Computed values

When a Ru atom (in O4Ru; bonded to 4 O, and to N of the surface) of reacted RuO4 (split into O3Ru (on Ga and N) and O (on Ga)) on bare GaN(10-10) (coverage 1.01 per nm²) is calculated with r2SCAN ΔSCF on r2SCAN+rVV10 geometries (remark: not checked against measurements; other products may be lower; less sure for a transition metal in a compound), the Ru 3d5/2 binding-energy shift excluding final-state relaxation, relative to Ru coordinated to 4 O in gaseous RuO4 is -3.12 eV.